DFT results

At the r²SCAN level, corundum-type In2O3 (space group R-3c) shows a calculated energy gap of 1.77 eV. As measured, it has an optical gap of 3.7 eV (corundum (α)).
According to GGA-PBEsol, ordered PtSe0.125S0.875 (space group P1) has a volume of 17.1 A^3/atom.
At the r2SCAN+D4 level, C11H7N (space group P21) (remark: doubtful: the cell isn't fully relaxed) shows a harmonic mean of the directional hole effective masses of 2.870 m_e.
According to r²SCAN, Ag7O12Y (space group Im-3) has a ρ of 7.213 g/cm3, a mean nearest-neighbour distance of 2.085 angstrom, an a of 7.814 angstrom and a ⟨d⟩ from the Y site to its 12 NNs of 2.651 angstrom.
According to DFT-LDA, Zn3STe2 (space group P3m1) (+0.5% uniaxial strain along [1-100]) (remark: doubtful: the gap is so narrow that the bands may be crossed or inverted) has a calculated Eg (direct) of 0.114 eV.
According to r2SCAN+SOC, HfIr2Sc (space group P42/mmc) (remark: doubtful: the cells may differ in a second way, such as a distortion that only some of them made, so their differences needn't come from the stated change) has a DOS within ~0.4 eV of EF of 0.655 states/eV per atom.
At the DFT-LDA level, PbS2Sn (space group Amm2) shows a volume of 23.3 A^3/atom.
According to DD-RSH-CAM, NbO5V (space group P4/nmm) has an E_onset (α = 10 μm⁻¹) of 5.173 eV, a R(589 nm) of 13.14 %, an index of refraction at 589 nm of 2.137, an extinction coefficient k at 589 nm of 0.000, an index of refraction at 193 nm of 2.805 and an extinction coefficient k at 193 nm of 1.137.
According to r²SCAN, Al3Sc2In2N7 (space group I4/mmm) (+1.5% biaxial strain in the (001) plane) has a harmonic mean of the directional hole effective masses of 0.612 m_e, a strain energy per atom of 4.976 meV per atom and a mean biaxial stress (tension positive) of 5.065 GPa.
According to r2SCAN+rVV10, FeI3 (space group P-31m) has a Voigt–Reuss–Hill shear modulus of 8.62 GPa, a Young's modulus (Voigt–Reuss–Hill average) of 21.55 GPa, a C11 of 41.10 GPa, a C12 of 10.42 GPa, a C13 of 3.02 GPa and a C33 of 22.54 GPa.
According to DFT-LDA, ordered GeSe0.5Te0.5 (space group Pmn21) has a formation energy of -0.13 eV per atom.
According to GGA-PBEsol, AlCsTe2 (space group Immm) (at 6 GPa) has a volume of 30.9 A^3/atom.